Calculated properties

α-cristobalite SiO2(101) slab bearing 4.9 single silanols (≡Si-OH) per square nanometer of surface, band of the O-H stretch of hydrogen-bonded OH bonded to Si (2 modes per cell) at the reacting site before the step Hf-O-H* + ZnEt2 → Hf-O-ZnEt* + C2H6 (earlier: HfCl4 binds at O-H and loses Cl as HCl, then H2O replaces the grafted group's Cl with OH, releasing HCl (three times)), in-plane cell area of 1.6 nm²
functional: DFT-PBEsol
remark: not checked against measurements
IIR per cell (E ⊥ surface): 530 km/mol

bare silicon (001) surface with a 2×1 reconstruction, band of the wag of SnH2 bonded to Ge (one mode per cell) at the reacting site after the step SnH4(g) → SnH3* + H* (at neighbouring atoms of two dimers in one row (bare Si and bare Ge)), in-plane cell area of 2.4 nm²
functional: rev-vdW-DF2
remark: not checked against measurements; the product may have lower forms
IIR per cell (E ⊥ surface): 17 km/mol